DFT results

Within GGA-PBEsol, NbSi4C5 in R3m is found to have a volume per atom of 11.1 Å3/atom.
trigonal lead cadmium selenide (PbCdSe₂) in P3m1, No. 156 (at 6 GPa) was studied in r²SCAN, where its volume per atom equals 29.5 Å3/atom.
HfFe5 in F-43m was studied in PET-OMat-S (machine-learned potential), where its volume per atom equals 12.9 Å3/atom.
Within HSE, tetragonal AuAg₄ intermetallic in I4/m, No. 87 is found to have a volume per atom of 17.7 Å3/atom.
VRu4Ge3 in I4/mmm was studied in GGA-PBEsol, where its volume per atom equals 13.4 Å3/atom.
Within SevenNet-l3i5 (machine-learned potential), Sc2NiSi4 in Ibam is found to have a volume per atom of 16.7 Å3/atom.
Within r²SCAN, rhombohedral Mo₇Co₆ intermetallic in R3̄m, No. 166 is found to have a volume per atom of 12.9 Å3/atom.
tetragonal Sc₄FeZn₃ intermetallic in P4/mmm, No. 123 was studied in HSEsol, where its volume per atom equals 17.3 Å3/atom.